Simulation summary

formula, symmetry, case, method, remark, surface energy [J/m2]
La6PS5(010), "C2/m, monoclinic", 6.2 Å slab, r2SCAN meta-GGA, -, 1.01
KRuPb2O6, P21/c, "(010) surface, 9.4 Å film", DFT (PBEsol), -, 0.28
Ga4CoCa(001), "Pmma, orthorhombic", 13.5 Å slab, HSE06 hybrid DFT, doubtful: it includes the strain energy of another functional's geometry, 1.03
Fe2Mn(001), "Fmmm, orthorhombic", 6.0 Å slab, MEAM (force field), -, 2.31
Ba2PI(11-20), "R-3m, rhombohedral", 11.7 Å slab, vdW-DF-C09, doubtful: it includes the strain energy of another functional's geometry, 0.76
Al2AgAu2Sr(11-20), "P-3m1, trigonal", 8.8 Å slab, HSE12s, doubtful: it includes the strain energy of another functional's geometry, 0.95
Ag8Cu, P-1, "(010) surface, 9.7 Å film", EAM (force field), -, 1.04
WTi2(110), "I4/mmm, tetragonal", 9.0 Å slab, HSE06 hybrid DFT, doubtful: it includes the strain energy of another functional's geometry, 2.24
Mg3S2Se(010), "Cc, monoclinic", 18.3 Å slab, LAK, doubtful: it includes the strain energy of another functional's geometry, 0.64
MgVO3, Cmcm, "(010) surface, 10.1 Å film", r2SCAN meta-GGA, -, 0.88
ordered Sb2Se1.5Te1.5(100), "Immm, orthorhombic", 8.5 Å slab, HSEsol, doubtful: it includes the strain energy of another functional's geometry, 0.27
SnInCu(100), "P4/nmm, tetragonal", 11.2 Å slab, DFT (PBEsol), -, 0.72
PdCoZr4(101), "P4/mcc, tetragonal", 4.1 Å slab, r2SCAN+rVV10, -, 1.98
WTiO3(100), "C2/m, monoclinic", 10.4 Å slab, r2SCAN meta-GGA, -, 1.34
TaBa2O4(001), "I4/mmm, tetragonal", 19.9 Å slab, r2SCAN meta-GGA, -, 0.42
TlAuS2(100), "P4/mbm, tetragonal", 14.8 Å slab, r2SCAN+SOC, -, 0.17